DFT results

At the RPBE on r2SCAN geometries level, one impact of a neutral 25 eV Ne atom on NH2/NH-terminated amorphous Si3N4 after structural rearrangement (normal incidence, impact line 1.12 Å from a N atom 4.2 Å below the top and 0.41 Å from a Si atom 5.2 Å below the top, slab at 0 K, at peak force on the projectile) (remark: not checked against measurements; one trajectory, not a mean; a learned potential made the glass) shows a potential energy (relative to the slab at rest and the projectile far away) of 10.84 eV.
According to r2SCAN, one impact of a neutral 25 eV Ar atom on bare amorphous Al2O3 (incident along the normal, on a line that passes 0.83 Å from O 1.5 Å below the top and 1.21 Å from Al 1.9 Å below the top, slab at 0 K, at the moment of the greatest force on the projectile) (remark: not checked against measurements; one trajectory, not a mean; a learned potential made the glass) has a potential energy (relative to the slab at rest and the projectile far away) of 8.65 eV.
According to r2SCAN, one impact of a neutral 25 eV Kr atom on F-modified Si(100) (13.5 F nm⁻² added to the bare p(2×2) buckled-dimer reconstruction) (normal impact, aimed 0.1 Å from the top Si atom, perpendicular distances of the path 1.30 Å to F 0.8 Å above the top and 1.50 Å to F 0.6 Å above the top, slab temperature 0 K, at the largest force on the projectile) (remark: not checked against measurements; one trajectory, not a mean) has a potential energy (relative to the slab at rest and the projectile far away) of 10.26 eV.
According to PBEsol on r2SCAN geometries, one impact of a neutral 25 eV He atom on bare W(100) (incident along the normal, on a line that passes 1.81 Å from W at the top and 1.89 Å from W at the top, slab at 0 K, at the moment of the greatest force on the projectile) (remark: not checked against measurements; one trajectory, not a mean) has a potential energy (relative to the slab at rest and the projectile far away) of 22.96 eV.